| Formula | Space group | System | Method | Work function [eV] |
|---|---|---|---|---|
| MnAl | P4/mmm | (101) surface, 8.5 Å film | r²SCAN | 4.73 |
| Co₃Mn₂Si(010) | #65 | 11.9-Å-thick slab | GGA-PBEsol | 4.79 |
| Al₂Y₆C | - | film with its surfaces parallel to the (111) planes, thickness ≈ 11 Å, indices referred to the ordered cell, In substituted for the outermost Al | optPBE-vdW | 3.72 |
| CrAgTe₂(101̄0) | #166 | 5.7-Å-thick slab | WC | 4.84 |
| Al₅Ni₃Pt₂(110) | #123 | 8.3-Å-thick slab | optPBE-vdW | 4.92 |
| PtGaSi | P4/nmm | (100) surface, 10.2 Å film | HISS | 4.80 |
| Au₂Ba(100) | #141 | 8.9-Å-thick slab | r2SCAN+SOC | 3.04 |
| NbTa₃C(110) | #12 | 12.5-Å-thick slab | GGA-PBEsol | 3.63 |
| CuSrGe(112̄0) | #187 | 12.5-Å-thick slab | TM | 3.48 |
| Ga₃ZnY₃Ge₂(101̄0) | #189 | 18.3-Å-thick slab | DFT-LDA | 3.28 |
| BiAu₂Pd₂ | - | film with its surfaces parallel to the (100) planes, roughly 14 angstroms thick, using the ordered phase's crystallographic axes | DFT-LDA | 5.15 |
| Rh₅Si₃(010) | #55 | 5.1-Å-thick slab | GGA-PBEsol | 4.35 |
| Ca2Ir2GaAl | C2/c | (001) surface, 6.2 Å film | r2SCAN+D3(BJ)+SOC | 3.64 |
| Cd5S3Se2 | Immm | (100) surface, 5.8 Å film | r²SCAN | 5.04 |
| VTi₄N₄(001) | #87 | 4.2-Å-thick slab | r2SCAN+D3(BJ) | 2.90 |
| NiSc₂Mg(110) | #123 | 9.0-Å-thick slab | DFT-LDA | 3.57 |